First-principles data

When Ag$_{3}$Sb (space group #187) (+1% isotropic strain within the (0001) plane) is calculated with DFT-PBEsol, the (0001) out-of-plane strain is -1.073 %. We ran DFT-PBEsol on ordered Ga$_{0.5}$Al$_{0.5}$Sb (space group #156) and found that its calculated smallest direct gap is 0.277 eV.